Simulation summary

Rh self-diffusion along the Σ3 (112)[1-10] symmetric tilt grain boundary in fcc Rh; GGA-PBEsol (remark: the same calculation in r2SCAN missed its lab check); migration barrier of the Rh vacancy (along [1-10]) 0.95 eV; migration barrier of the Rh vacancy (along [11-1]) 0.74 eV; migration barrier of the Rh self-interstitial (along [1-10]) 0.48 eV; migration barrier of the Rh self-interstitial (along [11-1]) 0.48 eV
gas-phase reaction Ge(NMe2)4 + HF → GeF(NMe2)3 + HNMe2; r2SCAN-D4//PBE0-D3(BJ) (remark: not checked against measurements; the reactants first form a complex; the barrier from the reactants' complex may be much higher); activation enthalpy at 298 K (one step, from separated reactants) -14.4 kJ/mol
the gas-phase dissociative electron attachment e⁻ + SiH2I2 → SiHI2⁻ + H; B2GP-PLYP-D3(BJ)//ωB97X-D3(BJ) (remark: not checked against measurements); thermochemical threshold energy at 0 K 0.88 eV
gas-phase dissociative electron attachment e⁻ + TiCpH → TiH⁻ + Cp; r2SCAN-D4//ωB97X-D3(BJ) (remark: not checked against measurements); thermochemical threshold energy at 0 K 3.62 eV
bare Cu(111), reaction RuO4 → RuO3* + O* at a full inhibitor layer of benzotriazole (bound by benzotriazole → C6H4N3* + ½ H2; 4.7 per nm²), 1.48 nm² cell; r2SCAN+rVV10 (remark: not checked against measurements; the inhibitors move aside, over an unknown barrier); reaction energy (from the separated reactants to the adsorbed products) -2.10 eV
hydroxylated (-111) surface of monoclinic ZrO2, with 4.5 bridging OH groups per nm², inhibitor layer of 3-hexyne (bound by hexyne + H* → C6H11*), A = 1.33 nm², θ = 0.8 molecules nm⁻²; r2SCAN+rVV10 (remark: sensitive to the site; this layer may not form); highest occupied level of the slab (relative to vacuum) -5.37 eV; lowest unoccupied level of the slab (relative to vacuum) -1.96 eV
non-crystalline In–Ga–Zn oxide with [In]:[Ga]:[Zn] = 3:1:2, In atom (bonded to 6 O at 2.11 to 2.29 Å), pristine structure from quench run 6; LAK on r2SCAN geometries (remark: such values missed their lab check, which had only other elements; a learned potential made the glass); quadrupole coupling C_Q of ¹¹⁵In -182 MHz
Rh3 Te8 (R-3), structure optimized with r2SCAN; GGA-PBEsol (remark: without dispersion, so weakly bound layers or chains may lie too far apart); product ρλ of resistivity and mean free path (constant mean free path, along a) 29.1 ×10⁻¹⁶ Ω m²; product ρλ of resistivity and mean free path (constant mean free path, along c) 96.1 ×10⁻¹⁶ Ω m²; product ρλ of resistivity and mean free path (constant mean free path, from the conductivity's mean over directions) 38.0 ×10⁻¹⁶ Ω m²
non-crystalline In–Ga–Zn oxide with [In]:[Ga]:[Zn] = 5:1:6, Zn atom (bonded to 4 O; to 5 O without the defect; 2.42 Å from the defect) at an O vacancy (charge +2; the missing O was bonded to 1 In and 3 Zn; nearest metals Zn at 1.8 Å, Zn at 2.4 Å, Zn at 2.5 Å, Zn at 2.9 Å and In at 3.2 Å); HSE06 on r2SCAN geometries (remark: such values missed their lab check; a learned potential made the glass); quadrupole coupling C_Q of ⁶⁷Zn 15.6 MHz
isolated neutral Ge–Os atom pair, lowest state found, E_int/V_nn, with V_nn the nuclear repulsion energy; scalar-relativistic r2SCAN (remark: not checked against measurements; lacks spin-orbit coupling, which matters here); screening function (1 Å apart) 0.00517; screening function (1.1 Å apart) 0.00355; screening function (1.2 Å apart) 0.00243; screening function (1.3 Å apart) 0.00165; screening function (1.4 Å apart) 0.00107; screening function (1.5 Å apart) 0.000648
Au (Fm-3m), in shear on (110) along [1-10], other stresses relaxed; GGA-PBEsol (remark: so low a stress is rough, and there may be a later peak); true shear stress (at 15.8% shear strain) 0.92 GPa; true shear stress (at 17.5% shear strain) 0.88 GPa; true shear stress (at 21% shear strain) 0.76 GPa
W(110)/a-Al2O3/W(110), Al atom (bonded to 3 O at 1.87 to 1.97 Å and 3 W at 2.62 to 3.05 Å; 2.2 Å into the amorphous Al2O3 from the electrode's outer plane) in a stack; r2SCAN ΔSCF (remark: atoms' shifts narrowly missed their lab check; one small model of the interface; the stack has a lower, rebuilt form; the oxide's binding energies are probably too high); core-level Al 2p binding energy (from the Fermi level, calibrated to one measured line) 74.15 eV